SmBr2F (space group R3m, rhombohedral) by r2SCAN+rVV10 => nearest-neighbour Sm–F distance 2.33 angstrom, nearest-neighbour Sm–Br distance 3.03 angstrom
Cs2WS4 (space group P21/m) by r2SCAN+rVV10 => nearest-neighbour W–S distance 2.19 angstrom, nearest-neighbour Cs–S distance 3.43 angstrom
NbNi4Al3 (space group R-3m, rhombohedral) by r²SCAN => nearest-neighbour Ni–Al distance 2.47 angstrom, nearest-neighbour Nb–Ni distance 2.56 angstrom
Li3Mg2RuO6 (space group C2/m, monoclinic) by r²SCAN => nearest-neighbour Ru–O distance 1.96 angstrom, nearest-neighbour Mg–O distance 2.07 angstrom, nearest-neighbour Li–O distance 2.09 angstrom